Computed values

| compound | space group | system | functional | remark | result |
|---|---|---|---|---|---|
| ordered CaY2Ir2Ge1.5Si1.5 | Cm | - | r2SCAN meta-GGA | - | magnetic moment 0.00 μB/atom |
| F4MgRa | Cmcm | - | r2SCAN+rVV10 | - | magnetic moment 0.00 μB/atom |
| S27V13 | P2_1 | - | r2SCAN+rVV10 | the magnetic order is undecided | largest atomic moment 1.73 μB; magnetisation 0.30 T; size of the spin polarisation at Fermi level 100 %; lead of parallel spins over the best other order 0.0 meV per magnetic atom |
| Bi2Nb5 | I4/mmm | - | r2SCAN meta-GGA | - | bulk modulus 60 GPa |
| CuNi2SSi5Y3 | Pmmn | (001) surface, no spin | r2SCAN meta-GGA | - | surface energy 0.36 J/m2 |
| N4OSiThY2 | I4/mcm | - | r2SCAN meta-GGA | - | shear modulus 127 GPa; Young's modulus 314 GPa |
| AsB15N16 | C2/m | - | HSE06+D3 | - | density 2.37 g/cm³ |
| Ni3IrN | Pm-3m | (100) surface | r2SCAN meta-GGA | - | surface energy 1.87 J/m2 |
| Al2Mg12Zn7 | P-3 | (0001) surface | the study of adsorption in HSE06+D4 (starting from r2SCAN's structures) | - | adsorption energy of Cl by HSE06+D4 -1.84 eV; adsorption energy of OH by HSE06+D4 -1.62 eV; adsorption energy of Cl less that of OH by HSE06+D4 -0.22 eV |
| AlCdP3Si | P2_1 | - | HSE06 hybrid DFT | - | theoretical band gap 2.37 eV |
| Cs3Pd2 | R-3 | (10-10) surface | r2SCAN meta-GGA | perhaps lowered by a distortion | surface energy 0.15 J/m2 |
| Co2WZn | Fm-3m | - | the RPA on formation and cohesion (on r2SCAN's orbitals) | - | cohesive energy by the RPA 4.39 eV per atom |
| GaGe2Ir2PdTe3 | P2_1/c | - | r2SCAN+rVV10 | - | volume 20.3 Å³/atom |
| PbInTe2 | R-3m | - | r2SCAN+rVV10 | - | volume 31.7 Å³/atom |
| BiCl3O3Y2 | P2_1/m | - | PBE0 | - | formation energy -2.62 eV/atom |
| PbMn4O7(SeO3) | P1 | - | r2SCAN+U+rVV10 | the magnetic order is undecided | magnetic moment 0.12 μB/atom |
| AgBaCuTe2 | Pnma | - | HSE06+D3 | - | magnetic moment 0.00 μB/atom |
| La2GaAlO6 | C2/m | - | r2SCAN meta-GGA | - | magnetic moment 0.00 μB/atom |
| Al9La2 | Cmcm | - | r2SCAN meta-GGA | - | bulk modulus 72 GPa |
| CaO4Ta2 | Cmcm | (112) surface | r2SCAN meta-GGA | perhaps lowered by a distortion | surface energy 0.74 J/m2 |
| Au8Ge8KSc6Sr | P31m | - | r2SCAN meta-GGA | - | magnetic moment 0.00 μB/atom |
| ordered Ba0.5Ca0.5YF5 | Cmc2_1 | - | r2SCAN+rVV10 | - | formation energy -4.42 eV/atom |
| Mg14BeAl | P4/mmm | - | r2SCAN meta-GGA | - | formation energy 0.09 eV/atom |
| ordered HgTe0.25Se0.25S0.5 | I-42m | - | r2SCAN+rVV10 | - | share of the equilibrium shape on {001} 11 % |
| BaBi(BO3)(TeO3) | R3 | - | r2SCAN meta-GGA | - | volume 16.1 Å³/atom |
| C3Mo2W2 | P6_3/mmc | - | r2SCAN meta-GGA | - | magnetic moment 0.00 μB/atom |
| K2Na4O6 | Pbca | - | r2SCAN+rVV10 | - | shear modulus 25 GPa; Young's modulus 64 GPa |
| B8Hf2In5O24Tl | R-3 | - | r2SCAN meta-GGA | - | formation energy -2.50 eV/atom |
| Be2Ni5Ta | P4/nmm | - | r2SCAN meta-GGA | - | magnetic moment 0.00 μB/atom |
| ordered Sn0.5Ge0.5Te0.5Se0.25S0.25 | Pmc2_1 | (010) surface | r2SCAN+rVV10 | - | surface energy 0.33 J/m2 |
| CdGeIn2N4 | Pmn2_1 | - | HSE06 hybrid DFT | - | magnetic moment 0.00 μB/atom |
| Cd3ZnSe4 | P-43m | - | r2SCAN+rVV10 | - | bulk modulus 57 GPa |